Within optB88-vdW//r2SCAN+rVV10, the reaction O-H* + AlHMe2 → O-AlHMe* + CH4 (AlHMe2 = hydridodimethylaluminium) on methylated a-SiO2 (SiOCH model) with 2.8 Si-CH3 and 1.4 OH per nm² (surface cell area 1.45 nm²) (remark: not checked against measurements; one patch of a glass that a learned potential made; the slab may have a lower form) is found to have an energy change of reaction from isolated reactants to adsorbed products of -2.37 eV, an overall energy change of reaction from isolated reactants to isolated products of -2.15 eV and a reaction energy for desorption of the gaseous product of 0.22 eV.